Formula, Space group, Case, Functional, Result
Nb2ReS6, -, sheet, BLYP, E_f -1.00 eV per atom
CdZnW2O8, P2, -1.5% uniaxial strain along [010], PET-OMat-S (machine-learned potential), volume per atom 12.4 Å³/atom